{"formula": "H-adsorbed wurtzite ZnO(10-10) (17.9 atoms/nm², initially bare)", "case": "reaction H(g) → H(surface), cell area 1.34 nm²", "xc": "r²SCAN+rVV10", "remark": "not checked against measurements; a rebuilt layer, which a real surface needn't reach", "mean reaction energy (from zero up to this coverage) [eV]": -2.49}
{"formula": "Ru(0001)-(2×2)-O (0.25 ML, hcp sites) after adsorption of 15.9 F/nm²", "case": "reaction HF(g) → F(surface) + 1/2 H2(g), cell area 1.01 nm²", "xc": "RPBE//r²SCAN+rVV10", "remark": "r2SCAN+rVV10 missed its lab check; a rebuilt layer, which a real surface needn't reach", "mean reaction energy (from zero up to this coverage) [eV]": 0.61}
{"formula": "originally adsorbate-free amorphous HfO2 following an uptake of 2.5 HF per nm²", "case": "reaction HF(g) → HF(surface, split or whole), cell area 1.20 nm²", "xc": "r²SCAN+rVV10", "remark": "not checked against measurements; a rebuilt layer, which a real surface needn't reach; one patch of a glass that a learned potential made", "mean reaction energy (from zero up to this coverage) [eV]": -2.22, "mean reaction energy (from 0.8 per nm² up to this coverage) [eV]": -1.89}
{"formula": "Si(100)-(2×1):Cl (one Cl on each dimer atom) with 3.4 Cl per nm² replaced by F", "case": "reaction Cl(surface) + HF(g) → F(surface) + HCl(g), cell area 1.18 nm²", "xc": "r²SCAN+rVV10", "remark": "this method missed its lab check on metals", "mean reaction energy (from zero up to this coverage) [eV]": -0.18, "mean reaction energy (from 1.7 per nm² up to this coverage) [eV]": -0.18}
{"formula": "N/Cu(111) with 4.6 N atoms nm⁻² adsorbed on the originally clean surface", "case": "reaction NH3(g) → N(surface) + 3/2 H2(g), cell area 0.66 nm²", "xc": "rev-vdW-DF2//r²SCAN+rVV10", "remark": "r2SCAN+rVV10 missed its lab check; a rebuilt layer, which a real surface needn't reach", "mean reaction energy (from zero up to this coverage) [eV]": 1.99}
{"formula": "germanium (100) surface, initially bare with p(2×2) buckled dimers, with 12.5 × 10¹⁴ N atoms/cm² adsorbed", "case": "reaction 1/2 N2(g) → N(surface), cell area 1.28 nm²", "xc": "RPBE//r²SCAN+rVV10", "remark": "r2SCAN+rVV10 missed its lab check on metals; a rebuilt layer, which a real surface needn't reach", "mean reaction energy (from zero up to this coverage) [eV]": 0.47, "mean reaction energy (from 9.4 per nm² up to this coverage) [eV]": 0.24}
{"formula": "rearranged form of bare β-Si3N4(0001), after replacing 2 N by 3 O at 5.3 places per nm²", "case": "reaction 2 N(surface) + 3 H2O(g) → 3 O(surface) + 2 NH3(g), cell area 1.50 nm²", "xc": "r²SCAN+rVV10", "remark": "not checked against measurements; a rebuilt layer, which a real surface needn't reach; its edge-sharing tetrahedra may be unusually reactive; the slab may be too thin", "mean reaction energy (from zero up to this coverage) [eV]": -5.29, "mean reaction energy (from 4.0 per nm² up to this coverage) [eV]": -4.27}
{"formula": "α-quartz SiO2(0001) with 9.7 geminal silanols per nm², after adsorbing 1.4 HCl per nm²", "case": "reaction HCl(g) → HCl(surface, split or whole), 1.44 nm² cell", "xc": "RPBE//r²SCAN+rVV10", "remark": "not checked against measurements", "mean reaction energy (from zero up to this coverage) [eV]": -0.01, "mean reaction energy (from 0.7 per nm² up to this coverage) [eV]": -0.01}
{"formula": "rearranged form of bare β-Ga2O3(010), after replacing 10.2 O per nm² by 2 F each", "case": "reaction O(surface) + F2(g) → 2 F(surface) + 1/2 O2(g), 1.37 nm² cell", "xc": "HSE06//r²SCAN+rVV10", "remark": "not checked against measurements; a rebuilt layer, which a real surface needn't reach", "mean reaction energy (from zero up to this coverage) [eV]": -4.63}
{"formula": "H/Al(110) with 13.3 H atoms nm⁻² adsorbed on the originally clean surface", "case": "reaction H(g) → H(surface), cell area 0.90 nm²", "xc": "RPBE//r²SCAN+rVV10", "remark": "r2SCAN+rVV10 missed its lab check; a rebuilt layer, which a real surface needn't reach", "mean reaction energy (from zero up to this coverage) [eV]": -2.17}
{"formula": "4H-SiC(0001), with one H on each top Si atom, after replacing 12.2 H per nm² by F", "case": "reaction H(surface) + 1/2 F2(g) → F(surface) + 1/2 H2(g), 0.98 nm² cell", "xc": "RPBE//r²SCAN+rVV10", "remark": "r2SCAN+rVV10 missed its lab check on metals; a rebuilt layer, which a real surface needn't reach; on the hexagonally stacked one of this polytype's two terraces", "mean reaction energy (from zero up to this coverage) [eV]": -3.76}
{"formula": "GaAs(110) + 13.3 Cl/nm² (adsorbed on the bare surface)", "case": "reaction HCl(g) → Cl(surface) + 1/2 H2(g), cell area 1.35 nm²", "xc": "HSE06//r²SCAN+rVV10", "remark": "r2SCAN+rVV10 missed its lab check on metals; a rebuilt layer, which a real surface needn't reach", "mean reaction energy (from zero up to this coverage) [eV]": -0.39}